{"formula": "Sr2Y2Bi2P", "sg": "I4/mmm", "xc": "r2SCAN+rVV10", "average net Bader charge per Sr atom [e]": 1.39, "average net Bader charge per Y atom [e]": 1.63, "average net Bader charge per Bi atom [e]": -1.95, "average net Bader charge per P atom [e]": -2.14}
{"formula": "C₂₆H₃₆Cd₂N₂S₆", "sg": "P1̄", "xc": "r2SCAN+rVV10", "average net Bader charge per N atom [e]": -1.06, "average net Bader charge per H atom [e]": 0.07, "average net Bader charge per Cd atom [e]": 0.88, "average net Bader charge per C atom [e]": 0.01, "average net Bader charge per S atom [e]": -0.42}
{"formula": "Fe-Ni-Al compound FeNi₄Al", "sg": "C2/m", "xc": "r2SCAN", "average net Bader charge per Fe atom [e]": 0.44, "average net Bader charge per Ni atom [e]": -0.60, "average net Bader charge per Al atom [e]": 1.94}
{"formula": "K6HgF8", "sg": "R-3", "xc": "r2SCAN", "average net Bader charge per K atom [e]": 0.88, "average net Bader charge per Hg atom [e]": 1.25, "average net Bader charge per F atom [e]": -0.82}
{"formula": "Mg6Rh2Ag", "sg": "P42/mnm", "xc": "r2SCAN", "average net Bader charge per Mg atom [e]": 1.46, "average net Bader charge per Rh atom [e]": -3.62, "average net Bader charge per Ag atom [e]": -1.53}
{"formula": "Y₄CuC₂S", "sg": "P6̄m2", "xc": "r2SCAN", "average net Bader charge per Y atom [e]": 1.79, "average net Bader charge per Cu atom [e]": -1.11, "average net Bader charge per C atom [e]": -2.28, "average net Bader charge per S atom [e]": -1.47}
{"formula": "K₂Mn₂(SO₄)₃", "sg": "P2₁3", "xc": "r2SCAN+U", "average net Bader charge per K atom [e]": 0.91, "average net Bader charge per Mn atom [e]": 1.66, "average net Bader charge per S atom [e]": 4.10, "average net Bader charge per O atom [e]": -1.45}
{"formula": "RbNpO₂(NO₃)₃", "sg": "R3̄c", "xc": "r2SCAN+U", "average net Bader charge per Rb atom [e]": 0.93, "average net Bader charge per Np atom [e]": 2.89, "average net Bader charge per N atom [e]": 0.89, "average net Bader charge per O atom [e]": -0.59}